First-principles data

* tetragonal WCo3Si5 (I-4m2): GGA-PBEsol D(E) averaged from about 0.2 eV below to about 0.2 eV above EF 0.279 states/eV per atom
* Ga2In2Se3Te3 (P2/m): HSE06+D3(BJ) D(E) averaged from about 0.2 eV below to about 0.2 eV above EF 0.184 states/eV per atom
* Rh2NiAl4 (R-3m), -1.5% biaxial strain in the (0001) plane: HSE06 hybrid DFT D(E) averaged from about 0.2 eV below to about 0.2 eV above EF 0.195 states/eV per atom, E_strain 6.739 meV/atom, average in-plane stress (tensile positive) -5.213 GPa
* Cu2ZnGeSTe3 (Cm), +2.4% biaxial strain in the (001) plane: EV93 D(E) averaged from about 0.2 eV below to about 0.2 eV above EF 0.040 states/eV per atom
* triclinic MnAu2Ag6 (P-1), +2% uniaxial deformation along [100], cell otherwise fixed: HSE06 hybrid DFT D(E) averaged from about 0.2 eV below to about 0.2 eV above EF 0.255 states/eV per atom, spin polarisation near the Fermi level -7.05 %, largest local magnetic moment (spin contribution) 4.579 μ_B
* infinite-layer CaCuO2, [001]–[100] shear strain: +1.8%: GGA-PBEsol D(E) averaged from about 0.2 eV below to about 0.2 eV above EF 0.178 states/eV per atom, avg. Fermi velocity vF 6.615 10⁵ m/s, E_strain 0.460 meV/atom, shear stress τ 0.713 GPa
* Ti2InTe4 (P2/m), on the lattice of Zr2InTe4: GGA-PBEsol D(E) averaged from about 0.2 eV below to about 0.2 eV above EF 0.753 states/eV per atom, shear modulus (VRH average) 15.05 GPa, Hill-averaged Young's modulus 36.26 GPa, Poisson's ratio νH in the Hill approximation 0.205, polycrystalline P-wave velocity 2.744 km/s, isotropic aggregate VS 1.671 km/s
* simple cubic barium bismuth oxide: HSE12 D(E) averaged from about 0.2 eV below to about 0.2 eV above EF 0.123 states/eV per atom, shear modulus (VRH average) 67.01 GPa, Hill-averaged Young's modulus 171.2 GPa, elastic stiffness constant C11 244.9 GPa, elastic stiffness constant C12 69.71 GPa, elastic stiffness constant C44 55.96 GPa
* trigonal Mo2MnS2Se4 (P3m1): HSE06 hybrid DFT (remark: not the ground state) D(E) averaged from about 0.2 eV below to about 0.2 eV above EF 0.074 states/eV per atom, spin polarisation near the Fermi level 99.56 %, largest local magnetic moment (spin contribution) 3.598 μ_B
* orthorhombic WMoIrCu (Pmm2), ε_[010] = -1%, uniaxial: GGA-PBEsol D(E) averaged from about 0.2 eV below to about 0.2 eV above EF 0.671 states/eV per atom, avg. Fermi velocity vF 4.104 10⁵ m/s, E_strain 1.996 meV/atom, uniaxial normal stress (compression negative) -4.535 GPa
* tetragonal TaPt6Sn (P4/mmm), -4.5% biaxial strain parallel to (001): r2SCAN meta-GGA D(E) averaged from about 0.2 eV below to about 0.2 eV above EF 0.591 states/eV per atom, E_strain 80.36 meV/atom, average in-plane stress (tensile positive) -19.29 GPa
* orthorhombic Ag7Cu (Cmmm): r²SCAN-L D(E) averaged from about 0.2 eV below to about 0.2 eV above EF 0.243 states/eV per atom
* rhombohedral Zr3TaC2N2 (R-3m), -1% biaxial strain parallel to (0001): r2SCAN meta-GGA D(E) averaged from about 0.2 eV below to about 0.2 eV above EF 0.285 states/eV per atom, E_strain 4.130 meV/atom, average in-plane stress (tensile positive) -5.447 GPa
* La3CdO (Pm-3m), on the lattice of La3ZnO: HSE06 hybrid DFT D(E) averaged from about 0.2 eV below to about 0.2 eV above EF 0.453 states/eV per atom
* tetragonal Zr2GeP3 (P-4m2), in the unit cell of Zr2GeAs3: HSE06 hybrid DFT D(E) averaged from about 0.2 eV below to about 0.2 eV above EF 0.294 states/eV per atom
* mitrofanovite Pt3Te4 (R-3m): r2SCAN meta-GGA D(E) averaged from about 0.2 eV below to about 0.2 eV above EF 0.307 states/eV per atom
* Zr2Ir3CuSi4 (P-4m2), +3% biaxial strain in the (001) plane: GGA-PBEsol D(E) averaged from about 0.2 eV below to about 0.2 eV above EF 0.489 states/eV per atom, average in-plane stress (tensile positive) 4.098 GPa
* Pt8Ag (I4/mmm): DFT-LDA D(E) averaged from about 0.2 eV below to about 0.2 eV above EF 1.166 states/eV per atom
* monoclinic PdAuAg2Sn6 (P2): HSE06 hybrid DFT D(E) averaged from about 0.2 eV below to about 0.2 eV above EF 0.327 states/eV per atom
* tetragonal Hf2Ru (I4/mmm), in the unit cell of Nb2Ru: r2SCAN meta-GGA D(E) averaged from about 0.2 eV below to about 0.2 eV above EF 0.792 states/eV per atom, avg. Fermi velocity vF 4.150 10⁵ m/s
* tetragonal AuIn3Bi3 (I4mm): GGA-PBEsol (remark: doubtful) D(E) averaged from about 0.2 eV below to about 0.2 eV above EF 0.462 states/eV per atom
* monoclinic Ag4Au5Zn (P2/m), ε_[100] = +1%, uniaxial: GGA-PBEsol D(E) averaged from about 0.2 eV below to about 0.2 eV above EF 0.282 states/eV per atom, E_strain 0.615 meV/atom, uniaxial normal stress (compression negative) 1.118 GPa
* rhombohedral V5W2 (R-3m): optB88-vdW D(E) averaged from about 0.2 eV below to about 0.2 eV above EF 1.264 states/eV per atom
* hexagonal LaCuP (P6_3/mmc): r2SCAN meta-GGA D(E) averaged from about 0.2 eV below to about 0.2 eV above EF 0.712 states/eV per atom, shear modulus (VRH average) 68.11 GPa, Hill-averaged Young's modulus 167.2 GPa, elastic stiffness constant C11 207.3 GPa, elastic stiffness constant C12 61.61 GPa, elastic stiffness constant C13 55.97 GPa